Calculated properties

Cccm SrGa₂Te₄ (010) on top of P6₃mc ZnO (0001)A by r²SCAN+rVV10 → work of separation (WoS) 1.14 J/m^2, minimum distance across the interface d_min 2.36 Å, interface dipole -0.830 eV
P-4m2 InGaSb2(100) [zincblende (110)] on P-4m2 Ga2AsP(112) [zincblende (110)] by r²SCAN+rVV10 → work of separation (WoS) 0.737 J/m^2, minimum distance across the interface d_min 2.41 Å, interface dipole -0.365 eV
P3̄m1 SrMg₂As₂ (0001) on top of I4/mmm XeF₂ (110) by r²SCAN+rVV10 → work of separation (WoS) 1.37 J/m^2, minimum distance across the interface d_min 1.80 Å, interface dipole -1.52 eV
P3̄m1 CaMg₂N₂ (101̄1) on top of P6₃mc ZnO (101̄0) by r²SCAN+rVV10 → work of separation (WoS) 1.50 J/m^2, minimum distance across the interface d_min 2.02 Å, interface dipole -1.84 eV
Pnnm CuSe₂ (101) on top of Pnma YCuS₂ (100) by r²SCAN+rVV10 (remark: this method failed a lab check: work of separation) → work of separation (WoS) 0.360 J/m^2
P3̄m1 ZrS₂ (0001) on top of P6₃mc ZnS (101̄0) [4H polytype] by r²SCAN+rVV10 → work of separation (WoS) 0.311 J/m^2, minimum distance across the interface d_min 2.56 Å, interface dipole -0.519 eV
Pm3̄m ScPt₃ (100) on top of Fm3̄m RbF (100) by r²SCAN+rVV10 (remark: this method failed a lab check: work of separation) → work of separation (WoS) 0.917 J/m^2
Pnnm CaBr₂ (010) on top of Pm3̄m SrTiO₃ (110) by r²SCAN+rVV10 → work of separation (WoS) 0.941 J/m^2, minimum distance across the interface d_min 2.18 Å, interface dipole 1.43 eV
Fm-3m SnTe(110) on I-42d CuGaS2(110), fit 2 by r²SCAN+rVV10 → work of separation (WoS) 0.362 J/m^2, minimum distance across the interface d_min 2.64 Å, interface dipole -0.752 eV
Ta₂C (0001)–Ta (110) interface by r²SCAN+rVV10 → interfacial cleavage energy 5.80 J/m^2, metal–substrate work of adhesion Wa (not exceeding 2σ_metal) 5.72 J/m^2, contact angle θ 0 degrees, equilibrium interfacial distance d0 2.43 Å
Fd3̄m MgAl₂O₄ (110) on top of Fd3̄m CoAl₂O₄ (110) by r²SCAN+rVV10 → work of separation (WoS) 4.80 J/m^2, minimum distance across the interface d_min 1.91 Å, interface dipole -1.02 eV
P2/c InNbO₄ (010) on top of P3̄1m BaSb₂O₆ (101̄1) by r²SCAN+rVV10 → work of separation (WoS) 1.33 J/m^2, minimum distance across the interface d_min 2.03 Å, interface dipole -0.195 eV
R3̄m RbLaO₂ (101̄4) on top of F4̄3m GaAs (110) by r²SCAN+rVV10 → work of separation (WoS) 0.567 J/m^2, minimum distance across the interface d_min 1.83 Å, interface dipole -2.10 eV
I4̄2d AgAlS₂ (101) on top of Fm3̄m CaTe (100) by r²SCAN+rVV10 → work of separation (WoS) 0.563 J/m^2, minimum distance across the interface d_min 2.73 Å, interface dipole 1.06 eV
R3̄m TlSbTe₂ (101̄1) on top of I4̄2d CuInSe₂ (110) by r²SCAN+rVV10 → work of separation (WoS) 0.357 J/m^2, minimum distance across the interface d_min 2.60 Å, interface dipole -0.344 eV
Cmcm TlI (010) on top of Cmcm InVO₄ (112) by r²SCAN+rVV10 → work of separation (WoS) 0.598 J/m^2, minimum distance across the interface d_min 2.53 Å, interface dipole -1.62 eV